crystal & case & method & remark & energy of segregation from the slab's innermost layers (negative when energetically favourable) [eV per La] \\
\hline
freestanding (010)-oriented HfO2 thin film 6 cation layers thick, cut from the ferroelectric orthorhombic Pca2_1 phase & polar axis c, 2×1 cell, bare, doped with 1 La for Hf and 1 interstitial H per 53 Å² cell, dopants in the second cation layer at the face with the higher vacuum level before doping & LDA on r2SCAN+rVV10 geometries & the same calculation in r2SCAN+rVV10 missed its lab check & -0.585 \\
freestanding (111)-oriented Hf0.5Zr0.5O2 thin film 6 cation layers thick, cut from the ferroelectric orthorhombic Pca2_1 phase & P along c, Hf and Zr in alternate planes, 1×2 periodicity, 2 OH⁻ on the positive polar surface and 2 H⁺ on the negative polar surface, doping 2 La_Hf and 1 V_O per 91 Å², dopant sites in the top cation layer of the negative polar surface & r2SCAN+rVV10 & this method missed its lab check; includes a lasting rearrangement of the host & -1.866 \\